β-Cu2P2O7 (C2/m), (110) surface, ending in O over O and Cu, from the bulk band edges; HSE06; electron affinity 3.8 eV
PrZnSbO (P4/nmm), (102) surface, ending in ZnO over Sb, from the bulk band edges; HSE06 (remark: 4f levels left out); electron affinity 3.2 eV
NbO2 (I41/a), (110) surface, ending in O over O and Nb, from the bulk band edges; r²SCAN; electron affinity 3.9 eV
SnGe7Te8(11-20) slab (R3m), half a layer of Ge4Te4 termination above SnGe3Te4, from the bulk band edges; r2SCAN+rVV10; electron affinity 4.0 eV
Ba2P2TeO9(011) slab (P-1), O termination above O and Te, from the bulk band edges; r²SCAN; electron affinity 2.5 eV
Pr2SiO4(CN2) (P-1), (010) surface, ending in N over O, from the bulk band edges; HSE06 (remark: 4f levels left out); electron affinity 1.4 eV
C40 CrSi2 (P6222), (10-10) surface, ending in half a plane of Si over Cr, from the bulk band edges; r²SCAN; electron affinity 3.9 eV
TiNiBi2O6(11-20) slab (R3), O termination above half a layer of O and O, from the bulk band edges; r2SCAN+U; electron affinity 3.2 eV
ZnSnP2 (P-4m2), (100) surface, ending in half a plane of SnP over ZnP, from the bulk band edges; r²SCAN; electron affinity 4.3 eV; vs experiment: ZnSnP2 (chalcopyrite, I-42d): electron affinity 4.25 eV
Sr2GeO4 (Fddd), (111) surface, ending in Sr over O, from the bulk band edges; r²SCAN; electron affinity -0.4 eV
W2Rb3Cl9(0001) slab (P63/mmc), Rb termination above 3 Cl, from the bulk band edges; r2SCAN+U+rVV10; electron affinity 2.0 eV
ReO3-type scandium fluoride(100) slab, half a layer of F termination above ScF2, from the bulk band edges; r²SCAN; electron affinity 4.0 eV